Simulation summary

r²SCAN run on Co21Re2B6 [Fm-3m] finished: magnetic moment per atom = 0.82 μB per atom
r²SCAN run on FePt9Zn2 [P4/mmm] finished: magnetic moment per atom = 0.00 μB per atom
r²SCAN run on MoMnRh14 [P4/mmm] finished: magnetic moment per atom = 0.00 μB per atom
r²SCAN run on Pd6UCa [P4/mmm] finished: magnetic moment per atom = 0.00 μB per atom
r²SCAN run on MnPd9Pt2 [P4/mmm] finished: magnetic moment per atom = 0.65 μB per atom
r²SCAN run on Ni2TaB2 [I4/mmm] finished: magnetic moment per atom = 0.00 μB per atom
r²SCAN run on Co8PdS8 [Fm-3m] finished: magnetic moment per atom = 0.00 μB per atom
r²SCAN+rVV10 run on Y5Si2Te2 [Cmce] finished: magnetic moment per atom = 0.20 μB per atom
r²SCAN+U run on FeMg10O11 [P-1] finished: magnetic moment per atom = 0.18 μB per atom
r²SCAN run on Fe2V3 [P4/mmm] finished: magnetic moment per atom = 0.27 μB per atom
r²SCAN run on ZnSc4GeC2 [P-6m2] finished: magnetic moment per atom = 0.14 μB per atom
r²SCAN run on Ru2BiO7 [I212121] finished: magnetic moment per atom = 0.00 μB per atom
r²SCAN run on Ca2Ru3CuGe4 [P-4m2] finished: magnetic moment per atom = 0.00 μB per atom
r²SCAN+rVV10 run on UCu2Tl2Se4 [C2/m] finished: magnetic moment per atom = 0.22 μB per atom
r²SCAN+U run on TlBaNpCl6 [P-31c] finished: magnetic moment per atom = 0.44 μB per atom
r²SCAN run on CoSi64 [R-3m] finished: magnetic moment per atom = 0.02 μB per atom
r²SCAN run on GaSrBa3 [P42/mnm] finished: magnetic moment per atom = 0.00 μB per atom
r²SCAN run on HfMgSc3 [P21/m] finished: magnetic moment per atom = 0.00 μB per atom
r²SCAN run on CoZn6 [Fm-3m] finished: magnetic moment per atom = 0.16 μB per atom
r²SCAN run on GdNaO2 [I41/amd] finished: magnetic moment per atom = 0.00 μB per atom
r²SCAN run on MnNbB [Pmma] finished: magnetic moment per atom = 0.37 μB per atom
r²SCAN run on VFe4Ge [C2/m] finished: magnetic moment per atom = 1.37 μB per atom
r²SCAN run on RuAg2O4 [Pnma] finished: magnetic moment per atom = 0.00 μB per atom
r²SCAN run on CrVGe [Pnma] finished: magnetic moment per atom = 0.34 μB per atom
r²SCAN run on IrCa2Na2O6 [C2/m] finished: magnetic moment per atom = 0.00 μB per atom
r²SCAN run on beta-Ni5LaH7 finished: magnetic moment per atom = 0.00 μB per atom
r²SCAN run on HfCrLiSe4 [P2/m] finished: magnetic moment per atom = 0.00 μB per atom
r²SCAN+rVV10 run on NpNa5Te4 [Immm] finished: magnetic moment per atom = 0.00 μB per atom
r²SCAN run on Am3Cs2O6 [C2/m] finished: magnetic moment per atom = 1.55 μB per atom
r²SCAN run on PdNi8Co2 [C2/m] finished: magnetic moment per atom = 0.90 μB per atom
r²SCAN run on U2LiKS4 [Cmcm] finished: magnetic moment per atom = 0.75 μB per atom
r²SCAN run on InZr2Sc3 [Pmc21] finished: magnetic moment per atom = 0.00 μB per atom